Calculated properties

Q: What does r2SCAN meta-GGA give for RbKSn4 in Cm?
A: The atomic volume is 35 A^3/atom.